The reaction SiMe3(NEt2) → C7H18NSi* + H* (by C-H scission; SiMe3(NEt2) = (diethylamino)trimethylsilane) on pristine W(110) (lateral cell area: 1.13 nm²) was studied in optB88-vdW//r2SCAN+rVV10 (remark: not checked against measurements), where its reaction energy (from the separated reactants to the adsorbed products, with the surface annealed) equals -1.76 eV.
Within ωB97M-V//r2SCAN+rVV10, the reaction O-H* + AlMe3 → O-AlMe2* + CH4 (AlMe3 = trimethylaluminium) on a-Al2O3 (7.2 OH/nm²) (lateral cell area: 1.11 nm²) (remark: not checked against measurements; one patch of a glass that a learned potential made; the slab has a lower form) is found to have a reaction energy (from the separated reactants to the adsorbed products) of -3.57 eV, a reaction energy (from the separated reactants to the separated products) of -3.35 eV and a desorption energy of the gaseous product of 0.22 eV.